* TaN [P-6m2], cleavage through a sheet of V on Ta sites in the (10-10) plane, WC-type structure, 2.95 V per nm² or 1 per 4 primitive cells of the plane, neutral cell, cut between atomic planes 1.70 Å apart, with N outermost on one side and Ta on the other: r2SCAN meta-GGA (remark: not checked against measurements; r2SCAN probably overstates the clean faces' magnetism) W_sep(with V) − W_sep(pure) per V atom for rigid cleavage -0.89 eV, σ_max of the rigid traction–separation curve 58.9 GPa, change in peak cohesive stress (σ_max − σ_max,pure)/σ_max,pure -6.4 %